| formula | symmetry | system | functional | result |
|---|---|---|---|---|
| Y2RuIn3 | P63/mmc | neutral In_Ru, 36-atom simulation cell | WC | density of states within about 0.4 eV of the Fermi level 0.584 states/eV per atom |
| As2Se3 | P-3m1 | two-dimensional (2D) nanosheet, 1L nanosheet | HISS | ionization potential 5.80 eV |